First-principles data

compound & space group & system & theory & remark & result \\
\hline
cubic TmP (thulium phosphide) & No. 225 & conduction-band electrons & HSE06 & - & maximum PF/τ at 300 K 2.9 ×10¹⁰ W/(m K² s); maximum PF/τ at 600 K 10 ×10¹⁰ W/(m K² s); maximum PF/τ at 900 K 21 ×10¹⁰ W/(m K² s) \\
monoclinic LuBiO3 & No. 15 & conduction-band electrons & HSE06 + spin-orbit coupling & - & maximum PF/τ at 300 K 4.9 ×10¹⁰ W/(m K² s); maximum PF/τ at 600 K 14 ×10¹⁰ W/(m K² s); maximum PF/τ at 900 K 24 ×10¹⁰ W/(m K² s) \\
SrV2O6 & C222 & holes & HSE06 + spin-orbit coupling & The holes are so heavy that they may hop rather than move in bands, which the calculation assumes & maximum PF/τ at 300 K 5.6 ×10¹⁰ W/(m K² s); maximum PF/τ at 600 K 7.1 ×10¹⁰ W/(m K² s); maximum PF/τ at 900 K 7.1 ×10¹⁰ W/(m K² s) \\
tetragonal Ba2AgSbO6 & No. 87 & holes in the valence band & r2SCAN + spin-orbit coupling & The undoped crystal's own electrons and holes change the coefficient by 10 μV/K or more up to 10¹⁸ per cm³ at 600 K and up to 10²⁰ at 900 K, and the second set's often at heavier doping and lower temperature too. Those values, of which some even have their sign reversed, hang on the gap, and on giving electrons and holes the same relaxation time. r2SCAN usually makes a gap too narrow. HSE06 gives these bands a gap of 1.86 eV & maximum PF/τ at 300 K 26 ×10¹⁰ W/(m K² s); maximum PF/τ at 600 K 36 ×10¹⁰ W/(m K² s); maximum PF/τ at 900 K 37 ×10¹⁰ W/(m K² s) \\
SrRh2(SeO3)4 & P2/m & electrons & r2SCAN + spin-orbit coupling & - & maximum PF/τ at 300 K 21 ×10¹⁰ W/(m K² s); maximum PF/τ at 600 K 36 ×10¹⁰ W/(m K² s); maximum PF/τ at 900 K 40 ×10¹⁰ W/(m K² s) \\
trigonal Sr3Te2S & No. 164 & conduction-band electrons & HSE06 + spin-orbit coupling & - & maximum PF/τ at 300 K 10 ×10¹⁰ W/(m K² s); maximum PF/τ at 600 K 28 ×10¹⁰ W/(m K² s); maximum PF/τ at 900 K 50 ×10¹⁰ W/(m K² s) \\
hexagonal BaAuSb & No. 194 & conduction-band electrons & r2SCAN + spin-orbit coupling & The undoped crystal's own electrons and holes change the coefficient by 10 μV/K or more up to 10¹⁹ per cm³ at 300 K, up to 10²⁰ at 600 K and up to 10²⁰ at 900 K, and the second set's often at heavier doping and lower temperature too. Those values, of which some even have their sign reversed, hang on the overlap, and on giving electrons and holes the same relaxation time. r2SCAN can close a real gap & maximum PF/τ at 300 K 5.7 ×10¹⁰ W/(m K² s); maximum PF/τ at 600 K 24 ×10¹⁰ W/(m K² s); maximum PF/τ at 900 K 47 ×10¹⁰ W/(m K² s) \\
orthorhombic InAlS3 & No. 36 & conduction-band electrons & r2SCAN + spin-orbit coupling & - & (PF/τ)_max (600 K, abs(S) ≥ 100 μV/K) 16 ×10¹⁰ W/(m K² s) \\
orthorhombic LaSi3N5 & No. 19 & holes in the valence band & r2SCAN + spin-orbit coupling & - & maximum PF/τ at 300 K 9.7 ×10¹⁰ W/(m K² s); maximum PF/τ at 600 K 15 ×10¹⁰ W/(m K² s); maximum PF/τ at 900 K 15 ×10¹⁰ W/(m K² s) \\
tetragonal Hf2Pd2AlBi & No. 122 & conduction-band electrons & HSE06 + spin-orbit coupling & - & (PF/τ)_max (300 K, abs(S) ≥ 100 μV/K) 9.8 ×10¹⁰ W/(m K² s) \\
tetragonal ordered PtSe0.25S0.75 & No. 115 & holes in the valence band & HSE06 + spin-orbit coupling & - & (PF/τ)_max (300 K, abs(S) ≥ 100 μV/K) 23 ×10¹⁰ W/(m K² s) \\
YP3O9 & Cc & holes & HSE06 + spin-orbit coupling & The holes are so heavy that they may hop rather than move in bands, which the calculation assumes & maximum PF/τ at 300 K 7.4 ×10¹⁰ W/(m K² s); maximum PF/τ at 600 K 7.5 ×10¹⁰ W/(m K² s); maximum PF/τ at 900 K 6.8 ×10¹⁰ W/(m K² s) \\
monoclinic CoP2 (cobalt diphosphide) & No. 14 & holes in the valence band & r2SCAN + spin-orbit coupling & The undoped crystal's own electrons and holes change the coefficient by 10 μV/K or more up to 10¹⁹ per cm³ at 600 K and up to 10²⁰ at 900 K, and the second set's often at heavier doping and lower temperature too. Those values hang on the gap, and on giving electrons and holes the same relaxation time. r2SCAN usually makes a gap too narrow. HSE06 gives these bands a gap of 0.77 eV & (PF/τ)_max (300 K, abs(S) ≥ 100 μV/K) 14 ×10¹⁰ W/(m K² s) \\
YB4 & P4/mbm & electrons & r2SCAN + spin-orbit coupling & The undoped crystal's own electrons and holes change the coefficient by 10 μV/K or more up to 10²¹ per cm³ at 300 K, up to 10²¹ at 600 K and up to 10²¹ at 900 K, and the second set's often at heavier doping and lower temperature too. Those values, of which some even have their sign reversed, hang on the overlap, and on giving electrons and holes the same relaxation time. r2SCAN can close a real gap. HSE06 gives these bands no gap & maximum PF/τ at 300 K 0.15 ×10¹⁰ W/(m K² s); maximum PF/τ at 600 K 0.78 ×10¹⁰ W/(m K² s); maximum PF/τ at 900 K 1.5 ×10¹⁰ W/(m K² s) \\
ZnIn2SnSb4 & I-42m & electrons & r2SCAN + spin-orbit coupling & The undoped crystal's own electrons and holes change the coefficient by 10 μV/K or more up to 10¹⁹ per cm³ at 600 K and up to 10¹⁹ at 900 K, and the second set's often at heavier doping and lower temperature too. Those values hang on the gap, and on giving electrons and holes the same relaxation time. r2SCAN usually makes a gap too narrow. HSE06 gives these bands a gap of 0.22 eV & maximum PF/τ at 300 K 5.2 ×10¹⁰ W/(m K² s); maximum PF/τ at 600 K 20 ×10¹⁰ W/(m K² s); maximum PF/τ at 900 K 40 ×10¹⁰ W/(m K² s) \\
orthorhombic ordered Ba0.25Sr0.75O & No. 65 & conduction-band electrons & HSE06 + spin-orbit coupling & - & (PF/τ)_max (300 K, abs(S) ≥ 100 μV/K) 9.0 ×10¹⁰ W/(m K² s) \\